Calculated properties

Calculations on a Ta dopant on a Mo site (TaMo) in MoScCa₂O₆ [C2/m] (1 in 4) with PBEsol+DMFT yield a largest screened d-shell local moment in the paramagnetic phase of 0.889 μB and a largest equal-time local magnetic moment of any d shell of 1.640 μB.
Calculations on a Zn dopant on a Ge site (Zn_Ge) in V₆GeSb [Pm-3] (1 in 4) with PBEsol+DMFT yield a largest screened d-shell local moment in the paramagnetic phase of 0.326 μB and a largest equal-time local magnetic moment of any d shell of 1.924 μB.
Calculations on a Co dopant on a Fe site (CoFe) in AlFe₂Ge [Fm-3m] (1 in 16) with PBEsol+DMFT yield a largest screened d-shell local moment in the paramagnetic phase of 0.247 μB and a largest equal-time local magnetic moment of any d shell of 1.632 μB.
With PBEsol+DMFT, we obtain for a (111) film of Al₂Ti₆C (about 14 Å thick (on the ordered crystal's own axes), with Cd for the outermost Al) a largest screened d-shell local moment in the paramagnetic phase of 0.343 μB, a largest equal-time local magnetic moment of any d shell of 1.679 μB and a m*/m_band of 1.254.
With PBEsol+DMFT, we obtain for a (010)-oriented surface of Ni₂Si [Pmmn] (5.6 Å film) a largest screened d-shell local moment in the paramagnetic phase of 0.164 μB, a largest equal-time local magnetic moment of any d shell of 0.988 μB and a m*/m_band of 1.445.
Calculations on Pt₃Co [Pm-3m] with PBEsol+DMFT yield a largest screened d-shell local moment in the paramagnetic phase of 1.763 μB and a largest equal-time local magnetic moment of any d shell of 1.987 μB.
With PBEsol+DMFT, we obtain for TiP₂S₆ [R3] a largest screened d-shell local moment in the paramagnetic phase of 0.000 μB and a largest equal-time local magnetic moment of any d shell of 1.439 μB.
Calculations on BaMnS2O8 [P321] with PBEsol+DMFT yield a largest screened d-shell local moment in the paramagnetic phase of 4.861 μB and a largest equal-time local magnetic moment of any d shell of 4.875 μB.